At the r2SCAN+rVV10 level, Pt₃CoO₈ [R3̄m] (absolute temperature 600 K) shows a median heat-carrier MFP of 80 nm, a κ-weighted median phonon speed of 3.6 km/s and a median heat-carrier lifetime of 18 ps.
At the r2SCAN+rVV10 level, BiSr₄NTe [I4mm] (absolute temperature 300 K) shows a median heat-carrier MFP of 20 nm, a κ-weighted median phonon speed of 1.9 km/s and a median heat-carrier lifetime of 10 ps.
At the r2SCAN+rVV10 level, ordered CdSe₀.₅S₀.₅ [P3m1] (absolute temperature 300 K) shows a median heat-carrier MFP of 100 nm, a κ-weighted median phonon speed of 1.6 km/s and a median heat-carrier lifetime of 64 ps.
At the DFT-r2SCAN level, Al₄ZnO₇ [C2/c] (absolute temperature 300 K) shows a median heat-carrier MFP of 35 nm, a κ-weighted median phonon speed of 3.7 km/s and a median heat-carrier lifetime of 7.1 ps.
At the DFT-r2SCAN level, CsZn4P3 [P4/mmm] (at 300 K) shows a median heat-carrier MFP of 13 nm, a κ-weighted median phonon speed of 2.0 km/s and a median heat-carrier lifetime of 8.8 ps.
At the r2SCAN+U level, orthorhombic yttrium manganite [Pnma] (absolute temperature 300 K) shows a median heat-carrier MFP of 26 nm, a κ-weighted median phonon speed of 3.4 km/s and a median heat-carrier lifetime of 6.5 ps.
According to DFT-r2SCAN, Bi₂DyO₄I [P4/mmm] (absolute temperature 300 K) has a median heat-carrier MFP of 19 nm, a κ-weighted median phonon speed of 1.9 km/s and a median heat-carrier lifetime of 11 ps.
According to DFT-r2SCAN, magnesium chromate [C2/m] (absolute temperature 300 K) has a median heat-carrier MFP of 2.0 nm, a κ-weighted median phonon speed of 2.2 km/s and a median heat-carrier lifetime of 1.0 ps.
According to DFT-r2SCAN, ditellurium pentoxide [P2₁] (absolute temperature 600 K) has a median heat-carrier MFP of 18 nm, a κ-weighted median phonon speed of 2.3 km/s and a median heat-carrier lifetime of 7.8 ps.
According to r2SCAN+rVV10, wurtzite magnesium telluride [P6₃mc] (absolute temperature 300 K) has a median heat-carrier MFP of 110 nm, a κ-weighted median phonon speed of 1.8 km/s and a median heat-carrier lifetime of 60 ps.
At the DFT-r2SCAN level, monoclinic zinc diarsenide (absolute temperature 600 K) shows a median heat-carrier MFP of 87 nm, a κ-weighted median phonon speed of 2.3 km/s and a median heat-carrier lifetime of 33 ps.
At the DFT-r2SCAN level, Ga₂Sr₃P₄ [C2/c] (absolute temperature 300 K) shows a median heat-carrier MFP of 42 nm, a κ-weighted median phonon speed of 2.7 km/s and a median heat-carrier lifetime of 13 ps.